Nb$_{5}$PdPt$_{4}$ in P4/mmm, tetragonal by r2SCAN meta-GGA => elastic tensor component C$_{11}$ 439 GPa, elastic tensor component C$_{12}$ 91.6 GPa, elastic tensor component C$_{13}$ 172 GPa, elastic tensor component C$_{33}$ 399 GPa, elastic tensor component C$_{44}$ 148 GPa, elastic tensor component C$_{66}$ 49.2 GPa
HNbTe$_{2}$ in R3m, rhombohedral by r2SCAN+rVV10 => elastic tensor component C$_{11}$ 153 GPa, elastic tensor component C$_{12}$ 40.9 GPa, elastic tensor component C$_{13}$ 11.3 GPa, elastic tensor component C$_{33}$ 40.4 GPa, elastic tensor component C$_{44}$ 13.3 GPa, elastic tensor component C$_{14}$ 2.9 GPa